Calculated properties

Compound; System; Method; Remark; Minimum energy thermochemically required for the reaction at 0 K [eV]
the gas-phase dissociative electron attachment e⁻ + Hf(OMe)4(NCMe) → Hf(OMe)3(NCMe) + OCH3⁻; NCMe: acetonitrile; ωB97M-V//ωB97X-D3(BJ); not checked against measurements; 2.84
gas-phase electron-impact dissociative ionization e + HC₃N → C₂H⁺ + CN + 2e; parent molecule: cyanoacetylene; B2GP-PLYP-D3(BJ)//ωB97X-D3(BJ); this method's mean absolute error is over its lab check's limit; 18.35
the gas-phase dissociative ionization e⁻ + AsH2Et → AsHEt⁺ + H + 2 e⁻; -; CCSD(T)//ωB97X-D3(BJ); not checked against measurements; 11.07
H⁺ fragment ion production via e⁻ + PH₂(OH) → PH(OH) + H⁺ + 2e⁻ in the gas phase; -; PBE0-D3(BJ)//ωB97X-D3(BJ); not checked against measurements; 16.74
the gas-phase dissociative ionization e⁻ + InBr3(OMe2) → InBr3 + Me2O⁺ + 2 e⁻; -; ωB97M-V//ωB97X-D3(BJ); not checked against measurements; 10.71
the gas-phase dissociative electron attachment e⁻ + CF2=CFCH=CH2 → CH2CCFCF2⁻ + H; parent molecule: 1,1,2-trifluoro-1,3-butadiene; r2SCAN-D4//ωB97X-D3(BJ); not checked against measurements; 2.98
gas-phase dissociative electron attachment e⁻ + WO2(OiPr)2 → WO(OiPr)2⁻ + O; -; r2SCAN-D4//ωB97X-D3(BJ); not checked against measurements; 6.87
the gas-phase dissociative ionization e⁻ + HfCl2(NH2) → HfCl2 + NH2⁺ + 2 e⁻; -; r2SCAN-D4//ωB97X-D3(BJ); not checked against measurements; 15.73